| Crystal | Space group | System | Functional | Remark | Q (V_Al mechanism, equilibrium, Rh-rich, from the most stable site) [eV] | Equilibrium activation energy for diffusion by the Al vacancy mechanism, relative to its most stable site (Al-rich limit) [eV] |
|---|---|---|---|---|---|---|
| cubic RhAl | Pm-3m, no. 221 | Ti solute, element-rich limits at μi = μi(pure element) or where a vacancy formation energy reaches zero, other compounds neglected | optB86b-vdW on r²SCAN geometries | the same calculation in r2SCAN missed its lab check | 2.61 | 4.34 |